BaAg(SeO3)2 [#15] by r2SCAN meta-GGA (remark: has imaginary modes) -> softest phonon mode frequency (negative if unstable) -66 cm^-1
Ba6TeSe5 [C2/m] by r2SCAN+rVV10 (remark: without LO-TO splitting) -> top zone-centre optical mode 136 cm^-1
SrY2O4 [#62], negative charge carriers (e⁻) by HSE06+SOC -> Seebeck coefficient at 600 K and a carrier concentration of 1e+18 cm⁻³ -560 μV K⁻¹, Seebeck coefficient at 600 K and a carrier concentration of 1e+19 cm⁻³ -363 μV K⁻¹, Seebeck coefficient at 600 K and a carrier concentration of 1e+20 cm⁻³ -177 μV K⁻¹, Seebeck coefficient at 600 K and a carrier concentration of 1e+21 cm⁻³ -45 μV K⁻¹
YAgF4 [P4/mmm] by r2SCAN meta-GGA -> εs 8.7
Ga8BiAs7 [#216] by r2SCAN meta-GGA -> phonon contribution to the Helmholtz free energy (T = 50 K) 31 meV atom⁻¹, phonon contribution to the Helmholtz free energy (T = 100 K) 27 meV atom⁻¹, phonon contribution to the Helmholtz free energy (T = 200 K) 8 meV atom⁻¹, phonon contribution to the Helmholtz free energy (T = 298 K) -23 meV atom⁻¹, phonon contribution to the Helmholtz free energy (T = 600 K) -158 meV atom⁻¹, phonon contribution to the Helmholtz free energy (T = 1000 K) -396 meV atom⁻¹
HfTa3C4 [Pm-3m] by PBEsol+SOC -> Tc with μ* = 0.10 7.3 K, Tc with μ* = 0.16 3.6 K
Sr2PdZrO6 [#14], negative charge carriers (e⁻) by HSE06+SOC -> Seebeck coefficient at 900 K and a carrier concentration of 1e+18 cm⁻³ -730 μV K⁻¹, Seebeck coefficient at 900 K and a carrier concentration of 1e+19 cm⁻³ -532 μV K⁻¹, Seebeck coefficient at 900 K and a carrier concentration of 1e+20 cm⁻³ -334 μV K⁻¹, Seebeck coefficient at 900 K and a carrier concentration of 1e+21 cm⁻³ -138 μV K⁻¹
SrB2C2 [I4/mcm], at 300 K by r2SCAN meta-GGA -> phonon frequency at which cumulative κ_lat reaches 50% of the total 224 cm^-1, phonon frequency at which cumulative κ_lat reaches 90% of the total 623 cm^-1